Task: estimate the r2SCAN + one-dimensional multiphonon theory with HSE06 coupling result for a nearest-neighbor V$_{\mathrm{O}}$–B$_{\mathrm{Si}}$ pair in alpha-quartz SiO$_2$ (total magnetic moment 0 μB for q = +1 and 1 μB for q = 0, metastable configuration at q = 0) (remark: one vibration describes it poorly; from an extrapolated curve; near or past the s-wave limit, so it only shows fast capture; such values missed their lab check badly, and real capture can be far faster).
Answer: σ$_n$ (direct multiphonon, 300 K, q = +1) 2.5e-15 cm²

Task: estimate the HISS + one-dimensional multiphonon theory with HSE06 coupling result for a nearest-neighbor Sn$_{\mathrm{Si}}$–S$_{\mathrm{Si}}$ pair in diamond cubic Si (M$_{tot}$ = 1 μ_B at q = +1, M$_{tot}$ = 0 μ_B at q = 0) (remark: from an extrapolated curve; other routes probably dominate; such values missed their lab check badly, and real capture can be far faster).
Answer: σ$_n$ (direct multiphonon, 300 K, q = +1) 4.8e-16 cm²

Q: What does HSE06 + one-dimensional multiphonon theory give for Ge on Si's site next to a vacancy of N in beta-Si3N4 (P63/m) (on the N site with 3 Si neighbours at a mean 1.74 Å, net spin 0 μB at charge -1 and 1 μB at charge -2, in a metastable form at charge -1) (remark: from an extrapolated curve; such values missed their lab check badly, and real capture can be far faster)?
A: The σ$_n$ (direct multiphonon, 300 K, q = -1) is 1.2e-18 cm², the σ$_n$ (direct multiphonon, 150 K, q = -1) is 1.9e-19 cm², the σ$_n$ (direct multiphonon, 450 K, q = -1) is 2.7e-18 cm², the electron capture coefficient C$_n$ at 300 K by direct multiphonon capture, initial charge state -1 is 1.7e-11 cm³/s and the E$_a$ of the electron capture cross section around 300 K, defect initially in charge state -1 is 0.06 eV.

Q: What does HISS + one-dimensional multiphonon theory with HSE06 coupling give for an Ir$_{\mathrm{Ga}}$ center in wurtzite GaN (P6$_3$mc, hexagonal) (M$_{tot}$ = 0 μ_B at q = +2, M$_{tot}$ = 1 μ_B at q = +1) (remark: from an extrapolated curve; other routes probably dominate; such values missed their lab check badly, and real capture can be far faster)?
A: The σ$_n$ (direct multiphonon, 300 K, q = +2) is 5.8e-24 cm².

Q: What does r2SCAN + one-dimensional multiphonon theory with HSE06 coupling give for interstitial H next to interstitial N in 4H-SiC (P63mc) (net spin 1 μB at charge +1 and 0 μB at charge 0) (remark: such values missed their lab check badly, and real capture can be far faster)?
A: The hole trapping cross-section at 300 K, direct multiphonon mechanism, trap charge 0 before capture is 2.3e-15 cm².

Task: estimate the r2SCAN + one-dimensional multiphonon theory with HSE06 coupling result for a substitutional Tc impurity at the Hf site in monoclinic HfO2 (P2_1/c) (spin state with total moment 2 μB for defect charge -1 and 1 μB for defect charge -2) (remark: such values missed their lab check badly, and real capture can be far faster).
Answer: σ$_n$ (direct multiphonon, 300 K, q = -1) 1.4e-17 cm²

Q: What does HISS + one-dimensional multiphonon theory with HSE06 coupling give for an Al$_{\mathrm{Zr}}$ center in monoclinic ZrO$_2$ (M$_{tot}$ = 1 μ_B at q = 0, M$_{tot}$ = 0 μ_B at q = -1) (remark: the same atoms are lower as another defect; the carrier changes its orbital on the way; the host also self-traps holes; from an extrapolated curve; near or past the s-wave limit, so it only shows fast capture; such values missed their lab check badly, and real capture can be far faster)?
A: The hole trapping cross-section at 300 K, direct multiphonon mechanism, trap charge -1 before capture is 7.5e-13 cm².

Task: estimate the HSE06 + one-dimensional multiphonon theory result for an Ag$_{\mathrm{Ti}}$ center in rutile (TiO$_2$) (total magnetic moment 0 μB for q = -1 and 1 μB for q = -2, metastable configuration at q = -2) (remark: the spin is unsure; a lower electronic state was found; depends on the cell's size; depends on where the coupling is taken; such values missed their lab check badly, and real capture can be far faster).
Answer: σ$_n$ (direct multiphonon, 300 K, q = -1) 6.7e-19 cm², σ$_n$ (direct multiphonon, 150 K, q = -1) 2.6e-19 cm², σ$_n$ (direct multiphonon, 450 K, q = -1) 1.8e-18 cm², electron capture coefficient C$_n$ at 300 K by direct multiphonon capture, initial charge state -1 8.3e-12 cm³/s and E$_a$ of the electron capture cross section around 300 K, defect initially in charge state -1 0.06 eV

Q: What does DD-r2SCAN + one-dimensional multiphonon theory with HSE06 coupling give for a V$_{\mathrm{O}}$ center in ZnGaInO$_4$ (P2/m, monoclinic) (cation-ordered structure, O site coordinated by 1 Ga + 3 In, average distance 2.15 Å, total magnetic moment 0 μB for q = +2 and 1 μB for q = +1, metastable configuration for q = +1) (remark: one charge is never the lowest (negative U); from an extrapolated curve; near or past the s-wave limit, so it only shows fast capture; such values missed their lab check badly, and real capture can be far faster)?
A: The σ$_n$ (direct multiphonon, 300 K, q = +2) is 6.7e-12 cm².

Q: What does r2SCAN + one-dimensional multiphonon theory with HSE06 coupling give for interstitial O in bixbyite In2O3 (Ia-3) (net spin 1 μB at charge -1 and 0 μB at charge -2) (remark: one charge is never the lowest (negative U); such values missed their lab check badly, and real capture can be far faster)?
A: The σ$_n$ (direct multiphonon, 300 K, q = -1) is 3.1e-20 cm².

Q: What does r2SCAN + one-dimensional multiphonon theory with HSE06 coupling give for a Ga$_{\mathrm{P}}$ center in zincblende InP (M$_{tot}$ = 3 μ_B at q = +1, M$_{tot}$ = 2 μ_B at q = 0) (remark: the same atoms are lower as another defect; the spin is unsure; such values missed their lab check badly, and real capture can be far faster)?
A: The hole trapping cross-section at 300 K, direct multiphonon mechanism, trap charge 0 before capture is 2.8e-14 cm².

Q: What does HISS + one-dimensional multiphonon theory with HSE06 coupling give for a C$_{\mathrm{i}}$ center in monoclinic Ga$_2$O$_3$ (total magnetic moment 1 μB for q = +3 and 0 μB for q = +2, metastable configuration at q = +3) (remark: one charge is never the lowest (negative U); one vibration describes it poorly; the host also self-traps holes; the repulsion is overstated; such values missed their lab check badly, and real capture can be far faster)?
A: The hole trapping cross-section at 300 K, direct multiphonon mechanism, trap charge +2 before capture is 1.7e-24 cm².

Task: estimate the r2SCAN + one-dimensional multiphonon theory with HSE06 coupling result for interstitial Au in alpha-Al2O3 (R-3c) (net spin 1 μB at charge 0 and 0 μB at charge -1) (remark: one charge is never the lowest (negative U); depends on where the coupling is taken; such values missed their lab check badly, and real capture can be far faster).
Answer: σ$_n$ (direct multiphonon, 300 K, q = 0) 8.3e-17 cm²

Task: estimate the HSE06 + one-dimensional multiphonon theory result for an Al$_{\mathrm{Si}}$ center in hafnon (HfSiO$_4$) (M$_{tot}$ = 1 μ_B at q = 0, M$_{tot}$ = 0 μ_B at q = -1) (remark: the same atoms are lower as another defect; the carrier changes its orbital on the way; from an extrapolated curve; near or past the s-wave limit, so it only shows fast capture; such values missed their lab check badly, and real capture can be far faster).
Answer: hole trapping cross-section at 300 K, direct multiphonon mechanism, trap charge -1 before capture 7.6e-13 cm², hole trapping cross-section at 150 K, direct multiphonon mechanism, trap charge -1 before capture 1.3e-12 cm², hole trapping cross-section at 450 K, direct multiphonon mechanism, trap charge -1 before capture 5.8e-13 cm², hole capture coefficient C$_p$ at 300 K by direct multiphonon capture, initial charge state -1 4.7e-06 cm³/s and activation energy of the hole capture cross section near 300 K for charge state -1 -0.02 eV